{"formula": "YInAlN3", "sg": "C2/m", "xc": "PET-OMat-S+D3(BJ) (machine-learned potential)", "lowest zone-centre optic mode frequency (negative when imaginary) [cm-1]": 108.0}
{"formula": "ZrCd2", "sg": "I4/mmm", "case": "+3% biaxial strain in the (001) plane", "xc": "PET-OMAD-S (machine-learned potential)", "lowest zone-centre optic mode frequency (negative when imaginary) [cm-1]": 104.1}